Simulation summary

bare Pt(111) surface, tetrakis(dimethylamido)hafnium adsorbed on a full inhibitor layer of pyridine (bound by pyridine → C5H4N* + ½ H2; 4.2 per nm²), less one molecule per cell,, lateral cell area: 1.67 nm² by transition-state theory on optB88-vdW//r²SCAN+rVV10 (remark: not checked against measurements; with estimated vibrations) -> Ea(molecular desorption, 250 °C) in the Arrhenius rate law 0.96 eV, log10 of the rate coefficient for molecular desorption in s⁻¹ at 150 °C 7.6, log10 of the rate coefficient for molecular desorption in s⁻¹ at 250 °C 9.9, log10 of the rate coefficient for molecular desorption in s⁻¹ at 350 °C 11.3
bare Cu(111), tricarbonyl(trimethylenemethane)ruthenium adsorbed on a full inhibitor layer of trichloro(propyl)silane (bound by Si(nPr)Cl3 → SiC3H7Cl2* + Cl*; 2.0 per nm²), less one molecule per cell,, 1.48 nm² cell, gas at 10 Pa by transition-state theory on optB88-vdW//r²SCAN+rVV10 (remark: not checked against measurements; with estimated vibrations) -> log10 of the equilibrium fractional coverage by the intact molecule at 250 °C, ignoring reactions -7.7